DFT results

[HSE12s] monoclinic Ti5Mo5Ge3Si3 in Cm, monoclinic: DOS near E_F (about ±0.4 eV) = 0.418 states/eV per atom
[DFT-r2SCAN] tetragonal BaSr4Ca (101) surface in P4/mmm, tetragonal, d_slab = 13.3 Å: WF = 2.5 eV
[TPSS] monoclinic AcHO2 (100) surface in P21/m, monoclinic, d_slab = 13.0 Å: calculated E_g = 3.2 eV
[DFT-HSE06] monoclinic SnAsTe3 in P21/m, monoclinic: calculated E_g = 0.0 eV